Simulation summary

crystal, symmetry, system, functional, result
Sn3S5Se, "P31m, No. 157", "2D sheet, layer number N = 1", rVV10, mean electron mass 0.38 m_e
La2Ir3Ni, "R-3m, No. 166", -, DFT (PBEsol), calculated band gap 0.0 eV